First-principles data

Formula & Symmetry & Functional & Result \\
\hline
EuRb3F6 & R-3m & DFT (r2SCAN) & hull distance 62 meV atom⁻¹; cohesive energy E_c 4.28 eV/atom; crystallographic density D_x 3.69 g cm⁻³ \\
In4NiBa & Pmma & DFT (r2SCAN) & main component V_zz of the EFG tensor at Ba -4.69 ×10²¹ V/m²; electric field gradient asymmetry η at the barium nucleus 0.43; modulus of the barium nuclear quadrupole coupling e²Qq/h 26.8 MHz; highest nuclear quadrupole resonance frequency of barium 13.8 MHz \\